Calculated properties

Y-doped layered hexagonal GaN (33.3% of cation sites, layers held flat) (epitaxially strained to the (0001) plane of the wurtzite phase at -2% biaxial strain, single Ga32Y16N48 SQS) was studied in DFT-LDA (remark: not checked against measurements), where its a equals 3.300 angstrom and its c-axis lattice constant equals 5.535 angstrom.
wurtzite AlN with Ca on 4.17% of the cation sites and V on 2.08% of the cation sites (stress-free, one quasi-random Al45Ca2VN48 cell, lowest unconstrained path found for polarization reversal in 48 formula units) was studied in GGA-PBEsol (remark: not checked against measurements), where its energy barrier for polarization reversal equals 83.6 meV per formula unit.
Within r²SCAN+rVV10, Hf0.5Zr0.5O2 in space group Pca2₁ (No. 29) (film constrained in plane to the (111) net of the polar phase, biaxially strained by +3%, own lowest-energy orientation, alloy modeled by one Hf16Zr16O64 SQS) is found to have a volume per cation of 34.67 Å³ and an in-plane film stress, averaged over the two in-plane directions (tensile > 0) of 9.0 GPa.
Within GGA-PBEsol, the band of the antisymmetric Si-N stretch of NH bonded to two Si (mixed with the bend of NH bonded to two Si; motion of the slab's own bonds; 9 modes per cell) on (0001) face of beta-Si3N4 carrying 6.0 NH2 sites and 6.0 NH sites per nm² (1.5 nm² per periodic cell) (remark: such values missed their lab check in r2SCAN+rVV10) is found to have an intensity-weighted band centre (harmonic) of 938 cm^-1.
Ruthenium diffusion by exchange with a vacancy in hexagonal Ti2AlN (P6_3/mmc, no. 194) (substituting for Al, as a complex with a vacant Al site) was studied in PBEsol on r²SCAN geometries (remark: not checked against measurements; activation energies built on it missed their lab check), where its migration energy in the (001) plane equals 0.82 eV and its E_saddle,max (solute hops) − E_min (solute–vacancy pair) equals 0.81 eV.
gaseous RhCp(NCMe)⁻ (doublet, anion of: (acetonitrile)(cyclopentadienyl)rhodium) was studied in ωB97X-D3(BJ), where its net atomic charge of rhodium in the Hirshfeld scheme equals 0.12 e, its cyclopentadienyl Hirshfeld charge q(Cp) equals -0.60 e, its Hirshfeld charge on the acetonitrile ligand equals -0.52 e, its integrated spin density on the Rh atom (Hirshfeld partitioning) equals 1.31, its sum of Hirshfeld atomic spin populations over the Cp ligand equals 0.24 and its Hirshfeld spin population on the acetonitrile ligand equals -0.55.
the dissociation of adsorbed SiCl4 into adsorbed SiCl3 and Cl on Mo(110) was studied in r²SCAN+rVV10//rev-vdW-DF2 (remark: not checked against measurements), where its ΔEr (each adsorbed species calculated separately) equals -2.91 eV.
F on C's site next to a vacancy of Si in 4H-SiC (P63mc) (4H polytype, charge +1, spin 1, on the hexagonal site of Si and the quasi-cubic site of C, about Cs symmetry) was studied in DD-PBE0 on HSE06 geometries (remark: such values missed their lab check; not corrected for spin contamination; values under 150 MHz may be the supercell's), where its DSS equals 1844 MHz and its absolute value of the rhombic ZFS parameter E (spin-spin part) equals 32 MHz.